An atomically thin sheet of WSeTe in P3̄m1 (1-layer-thick film) was studied in LDA (VWN), where its theoretical band gap equals 1.4 eV.

Within PBE+D3(BJ), Cl incorporated on the Se sublattice (Cl_Se) (site 1 of 2) in 3R-molybdenum(IV) selenide in R3m (4.17% Cl doping, -0.75% biaxial strain in the (0001) plane) is found to have a lattice constant a of 3.259 Å, a lattice constant c of 19.06 Å, a mean distance from the doped site to its 3 nearest neighbours of 2.471 Å and a change in volume per atom of -0.106 %.

Within HSE03, an atomically thin sheet of InSbSeTe₂ in R3m (2 layers thick) (remark: doubtful) is found to have an ionization energy of 4.5 eV.

Within GGA-PBE, AuCuSn₂ in P3̄m1 is found to have a bulk modulus of 73 GPa.

Within GGA-PBE, a (110) thin film of CoPt (film thickness ~11 Å) (remark: doubtful) is found to have a spin polarisation near the Fermi level of -74.08 %.

the Pd₂HgCoO₄ (100) surface in C2/m (5.9 Å thick film) was studied in PET-OMAD-S (machine-learned potential), where its surface energy equals 1.4 J/m2.

the Pb₂SnSe₃ (112̄0) surface in P3̄m1 (6.4 Å thick film) was studied in RPBE (remark: doubtful: it includes the strain energy of another functional's geometry), where its surface energy equals 0.3 J/m2.

Within GGA-PBEsol, a (010) thin film of TiPtSi₂ (~9 Å thick, indexed on the ordered crystal's axes, outermost Si replaced by Al) is found to have a density of states within about 0.2 eV of the Fermi level of 0.618 states/eV per atom.

Co₂PdNi in R3̄m was studied in MACE-MPA-0 (machine-learned potential), where its lowest optical phonon at the zone centre (negative if imaginary) equals 46.23 cm⁻¹.

The (110) surface of zinc-blende SnC in F-43m (7.2 Å film, hydrogen-capped) was studied in GGA-PBE, where its electron affinity equals 2.6 eV.

The (10-10) surface of HfZr2N3 in P-3m1 (8.3 Å film) was studied in GGA-PBEsol, where its surface energy equals 2.9 J/m2.

Within PBE+D3(BJ), an atomically thin sheet of Hf₂ZrS₄Se₂ in C2/m (2 layers thick) is found to have a cleavage energy of 0.4 J/m2.

Within GGA-PBE, SnHfGeSiO₈ in Pmmm (remark: doubtful: the cell and its end members may not have kept one structure) is found to have an energy of mixing from SnGe2SiO8 and SnHf2SiO8 in the Pmmm structure of 50.44 meV/atom.

S incorporated on the Se sublattice (S_Se) (site 2 of 3) in CdZn₃Se₃Te in Pmm2 (1 out of 12) was studied in HSE06@PBE, where its theoretical widest gap near the Fermi level equals 1.539 eV and its theoretical gap between filled and empty levels equals 1.539 eV.

Within GGA-PBEsol, a sheet of Cr4O4Br3Cl is found to have a net magnetic moment of 1.0 μB/atom.

Y6GaC2Pb in P4/mmm was studied in LDA, where its density equals 6.321 g/cm³, its mean distance to the nearest neighbour equals 2.586 Å, its lattice constant a equals 4.786 Å, its lattice constant c equals 9.569 Å and its mean distance from C to its 6 nearest neighbours equals 2.394 Å.

The (100) surface of MgPbO2 in P4/nmm (6.0 Å film) was studied in HSE06@PBE, where its electron affinity equals 2.9 eV.

Within LDA, C incorporated on the N sublattice (C_N) (site 2 of 2) in beta-germanium(IV) nitride (12.5% C-doped) is found to have a lattice constant a of 8.150 Å, a lattice constant c of 3.047 Å, a mean distance from the doped site to its 3 nearest neighbours of 1.908 Å and a change in volume per atom of 2.175 %.

the LaAuSb₂ (100) surface in P4/nmm (6.6 Å thick film) was studied in LDA, where its work function equals 4.2 eV.

Within vdW-DF-C09, H4SnN2F2 in C2/m (remark: doubtful: it includes the strain energy of another functional's geometry) is found to have a formation energy of -1.1 eV/atom.

Neutral antisite Sb on the As sublattice (Sb_As) (site 5 of 5) in Ga₂Al₅As₅Sb₂ in R3m (42-atom supercell, elemental reference states) was studied in LDA (remark: doubtful: it includes the strain energy of another functional's geometry), where its formation energy equals 0.6 eV.

A neutral S-site vacancy (V_S) (site 1 of 5) in W₂MoS₅Te in Cm (27-site supercell) was studied in PBE0@PBE, where its theoretical widest gap near the Fermi level equals 1.462 eV and its theoretical gap between filled and empty levels equals 1.462 eV.

Within MACE-MPA-0 (machine-learned potential), Al₂Ga₃As₃Sb₂ in R3m is found to have a bulk modulus of 56 GPa.

the CuAl2-type chromium diantimonide (101) surface (8.6 Å thick film) was studied in r²SCAN (remark: doubtful: it includes the strain energy of another functional's geometry), where its surface energy equals 0.5 J/m2.

Mg₆As₂BiSb in Fmm2 was studied in GGA-PBE, where its lattice constant a equals 8.845 Å, its lattice constant b equals 9.362 Å and its lattice constant c equals 13.24 Å.

An atomically thin sheet of platinum(IV) sulfide was studied in PET-OMAD-S (machine-learned potential), where its highest zone-centre vibration of the computed cell equals 341.6 cm⁻¹.

Al incorporated on the Si sublattice (Al_Si) (next to 3 Si and 1 Sn) in Si₃Ge₂Sn in P3m1 (1 out of 12) was studied in PW91 (remark: doubtful: it includes the strain energy of another functional's geometry), where its substitution energy equals -0.1 eV.

Within optB88-vdW, the NiMoP₂ (101̄0) surface in P6₃/mmc (14.5 Å thick film) is found to have a work function of 4.9 eV.

Within HSE, a sheet of Sb4Se3Te3 in Pm (3 layers) (remark: doubtful) is found to have an electron affinity of 5.0 eV.

Within revPBE+D3, a (0001) thin film of magnesium metastannate (about 10 Å thick, with cadmium in place of the outermost magnesium) is found to have an ionization energy of 5.6 eV.

Within vdW-DF-cx, yttrium oxide iodide in P4/nmm is found to have a theoretical band gap of 3.4 eV.

the Hf₂TiCN₂ (001) surface in I4/mmm (13.7 Å thick film) was studied in r2SCAN+SOC, where its density of states within about 0.2 eV of the Fermi level equals 0.282 states/eV per atom.